Calculated properties

Crystal & Symmetry & Case & measured & Functional & Remark & Result \\
\hline
TiO$_{2}$ (rutile) & - & (110) film at -1% biaxial strain, space group Imma, the ideal rutile cell's axes a ≤ b, single domain at 0 K and fixed strain & - & PBEsol & the same calculation in r2SCAN+rVV10 missed its lab check; seems to include a switch that may be irreversible; undoped rutile TiO2 comes out much too soft & effective out-of-plane k value over ±1 MV/cm 287; P$_{ind}$ normal to the film (E = 1 MV/cm) 25.30 μC/cm2; stored energy density U (E = 1 MV/cm, out of plane) 11.27 J/cm³ \\
hydroxylated monoclinic ZrO2(-111), with 4.5 bridging OH per nm² & - & surface Zr atom (bonded to 6 O; 1.4 Å below the adsorbate-free surface's top heavy atom) beside the adsorbed product of the step O-H* + O-Hf(C5H5)(NMe2)2* → (O)2Hf(C5H5)(NMe2)* + HNMe2 (earlier: HfCp(NMe2)3 binds at O-H and loses NMe2 as HNMe2), coverage 0.75 per nm² & - & PBEsol ΔSCF on r2SCAN+rVV10 geometries & its lab check passed, but had no case like this; its calibration, in a metal, may not carry over; the product may have lower forms; less sure for a transition metal in a compound & Zr 3d5/2 BE (vs. E$_{vac}$ of the adsorbate-free surface, one-point calibration to experiment) 186.08 eV \\
ZrCp(NMe2)3 adsorbed on hydroxylated wurtzite ZnO(10-10), with 3.0 terminal OH, 3.0 bridging OH and 3.0 H2O per nm² & - & undissociated, 0.75 molecules/nm² & - & r2SCAN+rVV10 & at best metastable, as a reacted form is lower in r2SCAN+rVV10 & surface deformation energy 1.16 eV; deformation energy of the adsorbate 1.29 eV; interaction energy (E$_{int}$) of the distorted fragments, adsorbate and surface -3.55 eV; nonlocal correlation contribution to the adsorption energy (dispersion) -0.87 eV \\
amorphous SiO2 with 4.1 OH per nm² & - & reaction O-H* + CoCp(CO)2 → O-Co(CO)2* + CpH (CoCp(CO)2 = dicarbonyl(cyclopentadienyl)cobalt), 1.45 nm² cell, gas at 10 Pa & - & transition-state theory on optB88-vdW//r2SCAN+rVV10 & r2SCAN+rVV10 missed its lab check on sticking probabilities; a lower path may exist; one patch of a glass that a learned potential made; other bonds change too; the slab has a lower form & Arrhenius activation energy of the surface reaction starting from the adsorbed state at 250 °C 1.83 eV; log10 of the rate constant from the adsorbed state in s⁻¹ at 250 °C -4.5; lg(k$_{rev}$/s⁻¹), T = 250 °C 5.9; log10 of the reactive sticking coefficient at 250 °C -12.3 \\
gaseous GeH(CF3) & - & name: hydrido(trifluoromethyl)germanium & - & ωB97M-V//ωB97X-D3(BJ) & - & Ge 4p character of the vertically ionized orbital 48 %; Ge 4s character of the vertically ionized orbital 19 %; F 2p character of the vertically ionized orbital 12 %; H 1s character of the vertically ionized orbital 8 %; C 2p character of the vertically ionized orbital 6 %; share of the vertical-ionization hole orbital not accounted for by the isolated atoms' occupied shells 4 % \\
InGaZnO$_{4}$ (amorphous, quench rate = 3 K/ps) & - & O atom (neighbours Ga at 1.86 Å (which has 5 O), Zn at 1.88 Å (5 O), In at 2.10 Å (6 O), Zn at 2.15 Å (5 O)), quenched, defect-free, sample ID 3, 1 eV broadening applied, energy calibrant: measured ZnO peak & - & LAK with a full core hole on r2SCAN geometries & such values missed their lab check; a learned potential made the glass & onset energy of the oxygen K-edge NEXAFS spectrum at the 0.25 Mb level 532.31 eV; spectral centroid E$_{c}$ of the oxygen K-edge absorption in the range 528 to 548 eV 539.42 eV; O K-edge XAS peak position (1st of 3 peaks) 534.3 eV; E$_{peak}$ (O K-edge XAS, 2nd of 3 peaks) 539.0 eV; energy of the 3rd of 3 peaks in the O K-edge XAS spectrum 541.3 eV \\
gaseous Fe(CO)3(OH2) & - & name: aquatricarbonyliron & - & binary-encounter-Bethe (BEB) theory on Hartree-Fock orbitals with an ωB97M-V threshold & not checked against measurements; Hartree-Fock's electronic state may differ from DFT's & total electron ionization cross section at 50 eV 11.2 Å²; total electron ionization cross section at 70 eV 12.7 Å²; total electron ionization cross section at 100 eV 13.1 Å²; total electron ionization cross section at 200 eV 11.6 Å²; total electron ionization cross section at 500 eV 7.48 Å²; total electron ionization cross section at 1000 eV 4.72 Å² \\
gas-phase dissociation TeCl(NHMe) → Te(NHMe) + Cl & - & - & - & r2SCAN-D4//ωB97X-D3(BJ) & not checked against measurements & bond dissociation energy at 0 K 2.77 eV \\
one Ne atom on free-standing monolayer h-BN with a divacancy & - & at the transition state for passing through & - & r2SCAN+rVV10 & bonds of the sheet break open & distance from the centre plane of the sheet 0.01 Å; distance to the defect center projected onto the sheet plane 0.49 Å; net atomic charge of Ne from Bader analysis -0.04 e; distance from the guest Ne to the nearest B atom in the sheet 2.04 Å; average in-plane displacement of the opening's nearest atoms away from the guest 0.56 Å; maximum atomic displacement in the sheet 0.84 Å \\
aqueous conversion of [Zn(C4H5NO4)(H2O)3] (octahedral, singlet, ligand bound by 1 amine N and 2 carboxyl O) to [Zn(C4H5NO4)(H2O)2] (trigonal bipyramidal, singlet, ligand bound by 1 amine N and 2 carboxyl O) & - & balanced by liquid water; ligand, in any protonation state: iminodiacetate & - & LC-ωPBE-D3(BJ)/SMD//B3LYP-D4 with no outer waters & not checked against measurements & ΔG⦵ at 25 °C -7.5 kJ/mol \\
OH-covered Cu$_{2}$O(100) (5.6 bridging OH per nm²), a model for native Cu oxide & - & reaction [C4H9S]* + MoCl5 → Cl* + [C4H9S]MoCl4 at a full inhibitor layer of butanethiol (bound by BuSH + OH* → C4H9S* + H2O; 5.6 per nm²), less one molecule per cell,, in-plane cell area 1.43 nm² & - & r2SCAN+rVV10 & not checked against measurements; from a constrained structure, not a true saddle; the products lie above the transition state & energy of the transition state with respect to the separated reactants -0.54 eV \\
gas-phase reaction Hf(CH3)2Cp2 + Si(OH)2(OSiH3)2 → Hf(OSi(OH)(OSiH3)2)(CH3)2Cp + CpH & - & second reactant: a molecular model of a geminal silanol; surface modeled: silica & - & r2SCAN-D4//ωB97X-D3(BJ) & not checked against measurements; part of the path wasn't followed, so the barrier may be higher & activation enthalpy at 298 K relative to the separated reactants on the singlet surface 37.7 kJ/mol \\
Pt & Fm-3m & neutral Pt vacancy & Pt (Fm-3m): vacancy formation energy 1.49 eV & r2SCAN+rVV10 on rescaled r2SCAN geometries & not checked against measurements; run without spin, though r2SCAN would give the crystal moments & E$_{form}$ 0.74 eV \\
the gas-phase reaction AlH2(tBu) → AlH3 + Me2C=CH2 & - & - & - & transition-state theory on ωB97M-V//PBE0-D3(BJ) & not checked against measurements & log10 of the first-order rate coefficient at the high-pressure limit, in s⁻¹, at 200 °C -0.8; log10 of the first-order rate coefficient at the high-pressure limit, in s⁻¹, at 300 °C 1.5; log10 of the first-order rate coefficient at the high-pressure limit, in s⁻¹, at 400 °C 3.2 \\
HfO2 & Pca21 & C on Hf's site & - & DD-RSH-CAM & - & nearest-neighbour C–O distance, charge state -3 1.36 Å; C off-site displacement, q = -3 1.57 Å; nearest-neighbour C–O distance, charge state -4 1.28 Å; C off-site displacement, q = -4 2.02 Å \\
diamond cubic elemental silicon & Fd$\bar{3}$m, cubic & As–vacancy pair (E center), spin state with total moment 1 μB for defect charge 0 and 0 μB for defect charge -1 & - & r²SCAN & the spin is unsure; a lower electronic state was found; such energies were too low in their lab check & optical ionization energy (vertical) for electron detrapping from charge -1 0.42 eV; vertical emission energy for radiative hole capture at charge state -1 0.35 eV \\
hydrogenated amorphous silicon, with 10% H (modelled as H12Si108) & - & reaction Si-H + H2O → Si-OH + H2 of one molecule with one Si-H bond, at one 1.5 Å bond picked for a low product, with the attacked Si bonded to 1 H and 3 Si, and the leaving H to 1 Si & - & transition-state theory on r2SCAN+rVV10 & not checked against measurements; a learned potential made the glass; some cells of the glass have a lower form; no tunnelling or back reaction & log10 of the rate in s⁻¹, normalized per bond, at the equilibrium gas loading for 1 bar and 400 °C -3.2; log10 of the rate in s⁻¹, normalized per bond, at the equilibrium gas loading for 1 bar and 900 °C 0.7 \\
F on S's site beside a vacancy of S in the same plane in free-standing monolayer 2H-MoS2 & - & - & - & HSE06 & such values missed their lab check & donor level (+1/0) above E$_{v}$ 0.77 eV; donor ionization energy (+1/0) 1.45 eV; (+1/0) charge transition level relative to the vacuum level -5.60 eV; acceptor ionization energy (0/−1) 1.93 eV; acceptor level (0/−1) below E$_{c}$ 0.30 eV; (0/-1) charge transition level relative to the vacuum level -4.45 eV \\
gaseous NiBr⁻ & - & triplet, anion of: nickel monobromide & - & ωB97X-D3(BJ) & a ground state's spin is unsure & distance between Ni and Br 2.371 Å \\
amorphous In-Ga-Zn oxide (In:Ga:Zn = 1:2:1) & - & O atom (bonded to 2 In and 1 Ga at 1.79 to 2.20 Å), defect-free, quenched sample 1 & - & HSE06 on r2SCAN geometries & such values missed their lab check; a learned potential made the glass & ¹⁷O C_Q 5.79 MHz \\
N–Si pair (neutral atoms, isolated) & - & lowest state found, head-on (180° c.m. scattering), c.m. energies & - & scalar-relativistic r2SCAN & not checked against measurements & closest-approach distance at 1000 eV 0.305 Å \\
H$_{3}$O⁺-assisted cleavage of the Si–N bond by HF in water for the Si(NH$_{2}$)$_{3}$-NHCH$_{3}$ cluster model of SiCN & - & with 3 extra water molecules treated explicitly, 1 mol L⁻¹ preassembled etchant, via an associative pathway & - & LC-ωPBE-D3(BJ)/SMD//B3LYP-D4 & this method missed its lab check; the change with temperature is unreliable; probably overstates the barrier, as another protonated group would leave first; ωB97M-V's Si-N barriers are far below those from measured etch rates & log10 of the reaction rate per bond in 1/s from the Eyring equation at 80 °C with the preassociated etchant complex at 1 M 6.4 \\
Pt$_{3}$Ge & I4/mcm, tetragonal & after r2SCAN structural relaxation & - & LAK + Boltzmann transport with a constant mean free path & the same calculation in r2SCAN missed its lab check; the lattice has imaginary phonons at 295 K in one or more functionals & weak-field ordinary Hall coefficient at 295 K with the magnetic field along the a axis 12.9 ×10⁻¹⁰ m³/C; R$_{H}$ (ordinary, B → 0, B ∥ c, T = 295 K, negative if electron-like) -31.0 ×10⁻¹⁰ m³/C; ordinary Hall effect (OHE) coefficient averaged over orientations at 295 K (weak field, negative for electrons) -1.70 ×10⁻¹⁰ m³/C \\
the reaction Ru(dmbd)(CO)3* → Ru(CO)3* + dmbd* on Ru(0001) precovered with 7.5 H per nm² & - & 1.59 nm² cell, dmbd: 2,3-dimethylbutadiene & - & rev-vdW-DF2 & this method missed its lab check on clean surfaces' barriers; DFT didn't follow the whole path & E$_{TS}$ − E(gas-phase reactant) -2.15 eV \\